Simulation summary

Within DFT-r2SCAN, SiP2ON4 (Pbam) is found to have a compression modulus of 218 GPa. Within DFT-r2SCAN, Cs2NiO3 (C2/c) is found to have a theoretical density of 4.17 g/cm³ and an atomisation energy per atom of 3.59 eV per atom.